First-principles data

We ran r2SCAN+D3(BJ) on monoclinic tantalum tungsten molybdenum sulfide (TaWMoS6) in Cm and found that its density of states within about 0.2 eV of the Fermi energy is 0.288 states/eV per atom.

We ran DFT-PBEsol on CrFe3 in P-6m2 and found that its density of states within about 0.2 eV of the Fermi energy is 1.314 states/eV per atom and its mean magnitude of the group velocity on the Fermi surface is 2.726 10⁵ m/s.

When rock-salt vanadium(III) nitride in Fm-3m (under an applied pressure of 12 GPa) is calculated with DFT-r2SCAN, the density of states within about 0.2 eV of the Fermi energy is 0.767 states/eV per atom and the mean magnitude of the group velocity on the Fermi surface is 4.660 10⁵ m/s.

We ran r2SCAN+SOC on monoclinic Ti2W3Ni intermetallic in C2 (under an applied pressure of 8 GPa) and found that its density of states within about 0.2 eV of the Fermi energy is 0.847 states/eV per atom.

We ran vdW-DF3-opt2 on tetragonal TiNb4 intermetallic in I4/m and found that its density of states within about 0.2 eV of the Fermi energy is 1.611 states/eV per atom.

When MgAl2P2 in P63/mmc (on the lattice of MgIn2P2) is calculated with WC, the density of states within about 0.2 eV of the Fermi energy is 0.050 states/eV per atom.

When hexagonal C2 P1 Se1 Zr4 in P-6m2 is calculated with vdW-DF-cx, the density of states within about 0.2 eV of the Fermi energy is 0.383 states/eV per atom.

We ran optB88-vdW on tetragonal MoRh6Ga intermetallic in P4/mmm and found that its density of states within about 0.2 eV of the Fermi energy is 0.666 states/eV per atom.

We ran HISS on orthorhombic cobalt platinum nickel silicide (CoPt3Ni2Si3) in Imm2 and found that its density of states within about 0.2 eV of the Fermi energy is 0.362 states/eV per atom.

We ran DFT-PBEsol on tetragonal Lu2IrCo intermetallic in P4/mmm and found that its density of states within about 0.2 eV of the Fermi energy is 0.409 states/eV per atom, its mean magnitude of the group velocity on the Fermi surface is 4.693 10⁵ m/s, its spin polarization near the Fermi level is 28.23 % and its highest spin magnetic moment among all atomic sites is 0.545 μ_B.

We ran rSCAN on orthorhombic Hg2 S1 Sn2 Te3 in Pmmm and found that its density of states within about 0.2 eV of the Fermi energy is 0.347 states/eV per atom.

We ran DFT-PBEsol on Fe6TlSn in P4/mmm (spins ferromagnetic) and found that its density of states within about 0.2 eV of the Fermi energy is 0.914 states/eV per atom, its spin polarization near the Fermi level is -45.42 % and its highest spin magnetic moment among all atomic sites is 2.557 μ_B.

We ran DFT-r2SCAN on cubic ZrFe2Sn intermetallic in Fm-3m (in the ZrRu2Sn lattice) and found that its density of states within about 0.2 eV of the Fermi energy is 1.260 states/eV per atom, its mean magnitude of the group velocity on the Fermi surface is 1.712 10⁵ m/s, its spin polarization near the Fermi level is -81.16 % and its highest spin magnetic moment among all atomic sites is 2.662 μ_B.

When tetragonal Ca1 Cu1 O1 Te1 in P4/nmm is calculated with DFT-PBEsol (remark: doubtful), the density of states within about 0.2 eV of the Fermi energy is 0.727 states/eV per atom.

We ran DFT-PBEsol on orthorhombic calcium lanthanum gallium germanide (CaLaGaGe) in Amm2 (in the CaLaGaSi lattice) and found that its density of states within about 0.2 eV of the Fermi energy is 0.494 states/eV per atom, its mean magnitude of the group velocity on the Fermi surface is 3.095 10⁵ m/s, its arithmetic mean of the Voigt and Reuss shear moduli is 35.35 GPa, its Hill-averaged Young's modulus is 88.79 GPa, its VRH Poisson's ratio is 0.256 and its polycrystalline longitudinal elastic wave velocity vl is 4.498 km/s.

We ran vdW-DF-cx on tetragonal Ti3Mo5 intermetallic in P4/mmm (in the Ti3Co5 lattice) and found that its density of states within about 0.2 eV of the Fermi energy is 0.797 states/eV per atom.

We ran DFT-PBEsol on monoclinic potassium nickel oxide (K4NiO4) in C2/m (in the Rb4NiO4 lattice) and found that its density of states within about 0.2 eV of the Fermi energy is 1.019 states/eV per atom, its spin polarization near the Fermi level is -99.60 % and its highest spin magnetic moment among all atomic sites is 0.827 μ_B.

We ran WC on tetragonal Ta3Pd2 intermetallic in I4/mmm and found that its density of states within about 0.2 eV of the Fermi energy is 0.698 states/eV per atom.

When orthorhombic CrCo intermetallic in Pnma (under an applied pressure of 20 GPa) is calculated with DFT-PBEsol, the density of states within about 0.2 eV of the Fermi energy is 1.066 states/eV per atom.

We ran r2SCAN+rVV10 on monoclinic Al3 Se2 Te2 in C2/m (in the Sc3Te2Se2 lattice) and found that its density of states within about 0.2 eV of the Fermi energy is 0.227 states/eV per atom.

We ran vdW-DF3-opt2 on ZrPtGa in P-62m and found that its density of states within about 0.2 eV of the Fermi energy is 0.282 states/eV per atom.

We ran DFT-HSE06 on tetragonal CaPt2ZnSn intermetallic in P4/nmm and found that its density of states within about 0.2 eV of the Fermi energy is 0.398 states/eV per atom.

We ran DFT-r2SCAN on cubic Li7Cu intermetallic in Fm-3m and found that its density of states within about 0.2 eV of the Fermi energy is 0.407 states/eV per atom.

When monoclinic Nb2NiBi intermetallic in P2_1/m ((010) in-plane biaxial strain of +1%, no out-of-plane cell relaxation) is calculated with r2SCAN+SOC, the density of states within about 0.2 eV of the Fermi energy is 0.844 states/eV per atom, the strain energy per atom is 3.106 meV per atom and the avg. in-plane stress (+ = tension) is 2.538 GPa.

When hexagonal Cd3PdGa3Sn2 intermetallic in P-62m is calculated with mBEEF (remark: doubtful), the density of states within about 0.2 eV of the Fermi energy is 0.359 states/eV per atom.

When tetragonal SrAu5Zn intermetallic in I-4m2 is calculated with DFT-PBEsol (remark: doubtful: the k-mesh, or the interpolation on it, may be too coarse), the density of states within about 0.2 eV of the Fermi energy is 0.394 states/eV per atom.

We ran optPBE-vdW on tetragonal elemental sulfur in I4/mmm and found that its density of states within about 0.2 eV of the Fermi energy is 0.359 states/eV per atom and its mean magnitude of the group velocity on the Fermi surface is 8.116 10⁵ m/s.

We ran r2SCAN+rVV10 on rhombohedral NbSn intermetallic in R-3m and found that its density of states within about 0.2 eV of the Fermi energy is 0.728 states/eV per atom and its mean magnitude of the group velocity on the Fermi surface is 5.297 10⁵ m/s.

When hexagonal As1 C1 Hf2 in P6_3/mmc ((0001) in-plane biaxial strain of +2%, no out-of-plane cell relaxation) is calculated with DFT-r2SCAN, the density of states within about 0.2 eV of the Fermi energy is 0.413 states/eV per atom, the strain energy per atom is 15.33 meV per atom and the avg. in-plane stress (+ = tension) is 7.381 GPa.

We ran DFT (LDA) on orthorhombic V3Nb intermetallic in Cmcm and found that its density of states within about 0.2 eV of the Fermi energy is 1.677 states/eV per atom.

When ZrPdSi in P63mc is calculated with rSCAN, the density of states within about 0.2 eV of the Fermi energy is 0.255 states/eV per atom.

We ran DFT-r2SCAN on Co3Ga2In2 in R-3m (+0.75% biaxial strain in the (10-10) plane) and found that its density of states within about 0.2 eV of the Fermi energy is 0.850 states/eV per atom, its strain energy per atom is 1.123 meV per atom and its avg. in-plane stress (+ = tension) is 1.776 GPa.